Computed values

[transition-state theory on ωB97M-V//r²SCAN+rVV10] otherwise H-covered Si(110), reaction Ge2H5* → GeH* + GeH4(g) (elimination from an adsorbed fragment; the group's GeH3 leaves with one of its own H atoms) at two bonded surface atoms (Si-Ge2H5 and Si-H), 1.25 nm² cell (remark: not checked against measurements; the products lie above the transition state): log10 of the rate constant in s⁻¹ at 400 °C = 1.1, log10 of the rate constant in s⁻¹ at 600 °C = 3.9, log10 of the rate constant in s⁻¹ at 800 °C = 5.7, log10 of the rate constant in s⁻¹ at 1000 °C = 6.9
[DD-PBE0 on HSE06 geometries] InGaZnO4 (P2/m), interstitial O, Ga and Zn ordered in rows, charge -1, spin 1/2, about Cs symmetry, nucleus: In with 6 O at 2.12 to 2.24 Å, 5.96 Å from the atom with the most spin, mean of 2 alike (remark: this charge is never the stable one; the state is in doubt): quadrupolar coupling constant CQ of ¹¹⁵In = 184 MHz, spin density integrated over the atom's Voronoi cell = 0.000 electrons
[PBE0-D3(BJ)//ωB97X-D3(BJ)] reaction Mg(CF3)Cl(g) → MgCl(g) + CF3(g) (remark: not checked against measurements): BDE(0 K) = 2.54 eV
[HSE06] β-silicon nitride (P6_3/m), Ge replacing N, charge -2, spin 1/2, on the N site with 3 Si at a mean 1.74 Å, about Cs symmetry, nucleus: N with 3 Si at 1.71 to 1.74 Å, 4.5 Å from the atom with the most spin, mean of 2 alike (remark: this charge is never the stable one): ¹⁴N principal hyperfine coupling constant (smallest in magnitude) = 5.15 MHz, ¹⁴N A-tensor eigenvalue of intermediate magnitude = 5.25 MHz, largest-magnitude principal value of the ¹⁴N hyperfine tensor = 6.12 MHz, core-polarization correction to the ¹⁴N Fermi-contact hyperfine coupling = -0.11 MHz
[transition-state theory on r²SCAN+rVV10 (no better than guessing on published processes)] clean Ru(0001) compared with amorphous HfO2 with an OH density of 6.7 nm⁻², initial uptake of tetrakis(dimethylamido)hafnium after the inhibitor C6H6 (100 Pa; a full layer wherever it stays), p_precursor = 10 Pa (remark: this method missed its lab check on sticking probabilities; first steps on ideal surfaces, not a film's selectivity; one patch of a glass that a learned potential made; this approach missed its lab check on selectivity; uptake on Ru(0001) is rough): decadic logarithm of the uptake rate ratio r(Ru(0001))/r(HfO2) at 150 °C = -20.7, decadic logarithm of the uptake rate ratio r(Ru(0001))/r(HfO2) at 250 °C = -18.8
[PBEsol] O-doped Σ13 (431)[-111] symmetric tilt GB in fcc Cu, solute coverage of 1.02 nm⁻² (remark: the same calculation in r2SCAN missed its lab check): minimum segregation energy over all sites, relative to the most stable bulk Cu site (negative if bound) = -1.24 eV
[HSE06 on r²SCAN geometries] amorphous Ga-Zn-O with Ga:Zn = 1:5, O atom (bonded to 1 Ga and 3 Zn; 2.83 Å from the defect) at an O vacancy holding one H (charge +1; as H on metal; the missing O was bonded to 2 Ga and 1 Zn; nearest metals Ga at 1.7 Å, Zn at 1.8 Å, Ga at 3.0 Å, Zn at 3.5 Å and Zn at 3.5 Å) (remark: such values missed their lab check; a learned potential made the glass; includes a lasting rearrangement of the glass): electric quadrupole coupling constant C_Q of the O-17 nucleus = 2.93 MHz
[r2SCAN] HfO2 (Pca21), Al migration by the interstitial mechanism, path: the lowest for long-range travel along one line, charge +1 (remark: not checked against measurements): lowest principal value of the elastic dipole difference, saddle point minus orientation-averaged ground state (positive = expansive) = -5.9 eV, intermediate principal value of the saddle-point elastic dipole tensor relative to the orientation-averaged ground state (positive = expansive) = 2.5 eV, max. principal value of the migration dipole tensor, transition state minus orientational average of the ground state (> 0 for expansion) = 11.6 eV
[harmonic transition-state theory on optB88-vdW//rev-vdW-DF2] reaction H2O* + F* → HF* + OH* on Ir(111) precovered with 13.6 F per nm², periodic surface cell of 1.03 square nanometres (remark: the same calculation in rev-vdW-DF2 missed its lab check on clean surfaces' barriers; the barrier may be too low, as DFT didn't follow the whole path; may be too fast, as any rise to the separated fragments isn't counted): log10 of the forward reaction rate per site in s⁻¹ at unit coverages and 200 °C = 7.3, log10 of the forward reaction rate per site in s⁻¹ at unit coverages and 300 °C = 8.4, log10 of the forward reaction rate per site in s⁻¹ at unit coverages and 400 °C = 9.1
[LDA] sphalerite-structure GaN:In (4.17 at.% of cations), stress-free, Ga46In2N48 SQS supercell, one configuration (remark: the same calculation in HSE06 missed its lab check): computed VBM–CBM gap (counting any defect levels) = 1.8 eV
[HSE06] CH on S's site in free-standing monolayer 1T-SnS2 (remark: the defect holds the carrier little better than the perfect sheet does; such values missed their lab check): (2+/1+) charge transition level above the VBM = 0.06 eV, (2+/1+) charge transition level below the CBM = 2.47 eV, ε(+2/+1) − E_vac = -7.39 eV
[RPBE//rev-vdW-DF2] H atom transfer from adsorbed SiH3F to the Si-terminated NiSi2(111) surface, leaving SiH2F* (remark: not checked against measurements): reaction energy E_rxn, non-interacting separate adsorbates = -0.59 eV
[HSE06 on r²SCAN geometries] amorphous In-Ga oxide (In:Ga = 1:2), O atom (bonded to 1 In and 3 Ga at 1.89 to 2.55 Å), defect-free, quenched sample 1 (remark: such values missed their lab check; a learned potential made the glass): electric quadrupole coupling constant C_Q of the O-17 nucleus = 1.86 MHz
[RPBE ΔSCF on r²SCAN+rVV10 geometries] O-covered Mo(110) (0.50 ML, threefold sites, 2×1), surface Mo atom (bonded to 2 O and 10 Mo, and to Cl of the adsorbate; 1.2 Å below the adsorbate-free surface's top heavy atom; one of 2 alike) beside reacted HfCl4 (split into Cl3Hf (on Mo and O) and Cl (on Mo)), at a coverage of 0.89/nm² (remark: its lab check passed, but had no case like this; other products may be lower): EB(Mo 3d5/2) (EF = 0, calibrated to one experimental line) = 228.26 eV, Mo 3d5/2 CLS relative to the substrate component = 0.36 eV
[RPBE] Ru (ruthenium metal), migration of the Ti_Ru–V_Ru pair, path: the lowest for long-range travel (remark: a rival form or path lies close; the same calculation in PBEsol missed its lab check): volume of migration, defined as +∂Em/∂p = 2.0 Å³, rate of change of the diffusion barrier with equibiaxial tensile strain in the (001) plane = -74 meV/%, (∂Em/∂ε)_min over orientations, uniaxial stress along [100], tension positive = -60 meV/%, maximum strain derivative of the migration barrier over orientations, uniaxial stress along [100] (tensile strain positive) = 23 meV/%
[LDA] perovskite SrTiO3, (111) film at -3% biaxial strain, space group C2/m (remark: not checked against measurements): computed VBM–CBM gap = 2.0 eV